compound & space group & case & functional & remark & result \\
\hline
BaIrRhB2 & I-4m2 & - & DFT (PBEsol) & - & electronic DOS in a window of about ±0.4 eV centered on the Fermi energy 0.271 states/eV per atom \\
TiVCrMn & P4mm & (110) surface, 8.2 Å film & SevenNet-0 (machine-learned potential) & - & surface energy γ 2.47 J m-2 \\
tavorite CoLiSO4F & - & Bi dopant on a Co site (Bi_{Co}) (site 1 of 2), 1 in 4 & DFT (r2SCAN) & - & net magnetic moment of the simulation cell (spin only) 8 μ_B; max. atomic spin moment m_s 2.456 μ_B \\
Pu4O4ICl3 & I4mm & - & SevenNet-0 (machine-learned potential) & - & G_H 16.24 GPa; Young's modulus (Voigt–Reuss–Hill average) 40.84 GPa; frequency of the highest optical mode at Γ in the computed cell 496.5 1/cm; Poisson's ratio (Voigt–Reuss–Hill average) 0.258; speed of sound (longitudinal, polycrystalline) 2.403 km/s; shear sound speed (polycrystalline) 1.373 km/s \\
Ru2LaSrSi2 & P4mm & - & r²SCAN+SOC & - & electronic DOS in a window of about ±0.4 eV centered on the Fermi energy 0.589 states/eV per atom \\
LiCl2 & P-1 & - & evGW@r²SCAN & - & calculated largest energy gap near the Fermi level 6.885 eV; calculated gap between the highest occupied and lowest unoccupied levels 6.885 eV \\
In2Ge2O7 & Fd-3m & Si dopant on an In site (Si_{In}), 1 in 8 & DFT (r2SCAN) & - & unit cell dimension a 9.743 Å; average distance from the impurity site to the 2 nearest atoms 1.730 Å; volumetric strain based on volume per atom 0.149 % \\
Au6MgGe & P4/mmm & As dopant on a Ge site (As_{Ge}), 1 in 4 & r²SCAN+SOC & - & electronic DOS in a window of about ±0.4 eV centered on the Fermi energy 0.333 states/eV per atom \\
PtHfSe2Te2 & P-3m1 & neutral vacant Hf site (Va_{Hf}), 24-atom cell, from the pure elements & MACE-MPA-0 (machine-learned potential) & doubtful: it includes the strain energy of another functional's geometry & formation energy 3.96 eV \\
Sn2Ir2Ca (110) & P4/nmm & 8.7 Å film & SCAN+rVV10 & doubtful: it includes the strain energy of another functional's geometry & surface energy γ 1.26 J m-2 \\
Cr3Ni3C2N2 & Cm & - & BEEF-vdW & doubtful & E_f 0.08 eV per atom \\
TiHf2SSe5 & P3m1 & As dopant on a S site (As_{S}), 1 in 4 & r²SCAN+D3(BJ) & - & energy of substitution 2.78 eV \\